DFT results

We ran transition-state theory on rev-vdW-DF2//r²SCAN+rVV10 on the reaction Mo(CO)6 → Mo(CO)5* + CO on methylated amorphous SiO₂ as a model for SiOCH, with 2.8 Si–CH₃ nm⁻² and 1.4 OH nm⁻² (1.45 nm² supercell, gas pressure 10 Pa) (remark: this method missed its lab check on sticking probabilities; one patch of a glass that a learned potential made; the slab may have a lower form) and found that its lg(r_net / s⁻¹) per site, competing pathways excluded, T = 150 °C is -10.4, its lg(r_net / s⁻¹) per site, competing pathways excluded, T = 250 °C is -8.3, its lg(r_net / s⁻¹) per site, competing pathways excluded, T = 350 °C is -6.9 and its lg(r_net / s⁻¹) per site, competing pathways excluded, T = 450 °C is -5.8.